Calculated properties

When Pt5W (space group Cmmm) is calculated with r2SCAN, the V/N is 15.3 Å3/atom.
We ran MACE-MPA-0 (machine-learned potential) on Nb4CuGaC2 (space group P-6m2) and found that its lowest Γ-point phonon frequency excluding acoustic modes (imaginary reported as negative) is 61.43 cm^-1.
We ran LDA on CsTe5UZr (space group Pmma) and found that its density of states within about 0.4 eV of the Fermi energy is 1.039 states/eV per atom, its spin polarisation of the electronic states near the Fermi level is 69.03 % and its maximum local spin moment is 1.749 μB.
We ran RS-DDH on Pb substituting for Li (next to 1 As, 3 Li and 2 Sb) in Cs2Li4AsSb (space group Pmm2) (1 in 16) and found that its computed largest gap near EF is 0.869 eV and its maximum local spin moment is 0.028 μB.
We ran r2SCAN+rVV10 on ordered WTe2.5Se0.5 (space group P1) and found that its formation energy is 0.01 eV/atom.
When Se_As in Ag2AsS4Zn (space group I-4) (1/4 substitution) is calculated with PBEsol, the density of states within about 0.4 eV of the Fermi energy is 0.245 states/eV per atom.
We ran PET-MAD-S 1.6 (machine-learned potential) on MgZn3Se3Te (space group R3m) and found that its stiffness matrix element C44 is 20.28 GPa, its Hill-averaged Poisson ratio is 0.300, its longitudinal sound velocity vl (polycrystalline) is 4.188 km/s, its transverse elastic wave velocity in the polycrystal is 2.237 km/s and its ΘD (elastic) is 254.1 K.
When Ru substituting for Si in SiN2 (space group Pa-3) (1 in 16) is calculated with PBEsol, the total magnetization of the cell is 2 μB and the maximum local spin moment is 0.958 μB.